Computed values

crystal, space group, theory, energy relative to the Cccm phase [meV/atom]
hcp Ta, "P6₃/mmc, hexagonal", spline MEAM (force field), 53.18